Calculated properties

Task: estimate the HSEsol result for a Sn-for-Al substitution (SnAl) in tetragonal AlCuPt2 (I4/mmm, tetragonal) (site fraction 1/8).
Answer: density of states N(E) averaged over approximately EF ± 0.4 eV 0.185 states/eV per atom

Task: estimate the vdW-DF3-opt2 result for a neutral vacancy on the Nb sublattice (VNb) in tetragonal GaNbZr (P4/nmm, tetragonal) (24 atoms/cell).
Answer: density of states N(E) averaged over approximately EF ± 0.4 eV 0.862 states/eV per atom

Task: estimate the vdW-DF-cx result for a Cd-for-Mg substitution (CdMg) (next to 6 Mg, 4 Sr and 2 Zn) in orthorhombic ZnMg4Sr (Pmma, orthorhombic) (site fraction 1/16).
Answer: density of states N(E) averaged over approximately EF ± 0.4 eV 0.486 states/eV per atom

Task: estimate the TM result for a Zr-for-Ta substitution (ZrTa) in rocksalt tantalum carbide (Fm-3m, cubic) (site fraction 1/27).
Answer: density of states N(E) averaged over approximately EF ± 0.4 eV 0.304 states/eV per atom

Q: What does DFT-HSE06 give for a Re-for-Cu substitution (ReCu) in cubic CuPt7 (Fm-3m, cubic) (site fraction 1/4) (remark: doubtful)?
A: The density of states N(E) averaged over approximately EF ± 0.4 eV is 0.863 states/eV per atom.

Task: estimate the DFT-r2SCAN result for a neutral vacancy on the Sr sublattice (VSr) (next to 7 Cu and 6 Sr) in orthorhombic GaCu3Sr4 (Pmm2, orthorhombic) (32 atoms/cell).
Answer: density of states N(E) averaged over approximately EF ± 0.4 eV 0.634 states/eV per atom

Q: What does DFT-HSE06 give for a S-for-O substitution (SO) (4-fold site) in orthorhombic lead dioxide (Pnma, orthorhombic) (S doping level: 6.25%) (remark: doubtful: the average over energy may be far from the value at the Fermi level itself, and can even change the other way)?
A: The density of states N(E) averaged over approximately EF ± 0.4 eV is 0.096 states/eV per atom.

Task: estimate the DFT-HSE06 result for a neutral Ge-on-Ir antisite (GeIr) (10-fold site) in tetragonal Ir5Ge7 (I4mm, tetragonal) (36 atoms/cell).
Answer: density of states N(E) averaged over approximately EF ± 0.4 eV 0.147 states/eV per atom